DFT results

## rhombohedral Hf$_{2}$Ge$_{2}$TiO$_{10}$ (R3m, no. 160), on the lattice of Hf2Zr2TiO10
GGA-PBEsol results
hole mass (harmonic mean over directions): 0.997 m_e

## orthorhombic C$_{2}$N$_{2}$S$_{2}$Se (Pnma, no. 62), at 1 GPa
r2SCAN+D3(BJ) results
hole mass (harmonic mean over directions): 1.952 m_e

## orthorhombic Cs$_{3}$NbO$_{4}$ (Imm2, no. 44), +0.75% biaxial strain in the (001) plane
GGA-PBEsol results
remark: doubtful
hole mass (harmonic mean over directions): 6.067 m_e

## orthorhombic Sr$_{4}$TaVN$_{2}$O$_{6}$ (Amm2, no. 38)
r²SCAN results
remark: doubtful
hole mass (harmonic mean over directions): 1.161 m_e

## C6H6N4O2 (P-1)
HISS results
remark: doubtful
hole mass (harmonic mean over directions): 5.265 m_e

## HfZrSeO5 (Pm)
MVS results
remark: doubtful
hole mass (harmonic mean over directions): 0.695 m_e

## Cs3RbNa2BiAs (P3m1)
r²SCAN results
remark: doubtful
hole mass (harmonic mean over directions): 0.750 m_e

## triclinic AuFeFBr$_{3}$ (P1, no. 1)
r2SCAN+D3(BJ) results
remark: doubtful
hole mass (harmonic mean over directions): 0.773 m_e

## rhombohedral CsKInBi (R3m, no. 160), at 1.5 GPa
BLYP results
hole mass (harmonic mean over directions): 0.671 m_e

## rhombohedral MgCd$_{5}$ZnTe$_{7}$ (R3m, no. 160), -1% uniaxial strain along [11-20]
GGA-PBEsol results
hole mass (harmonic mean over directions): 0.193 m_e
energy relative to the unstrained cell: 0.483 meV/atom
uniaxial stress, positive in tension: -0.414 GPa

## hexagonal Ge$_{3}$SiC$_{4}$ (P$\bar{6}$m2, no. 187)
rev-vdW-DF2 results
hole mass (harmonic mean over directions): 0.596 m_e

## Al2TiO5 (Pnnm), at 20 GPa
GGA-PBEsol results
remark: doubtful
hole mass (harmonic mean over directions): 2.725 m_e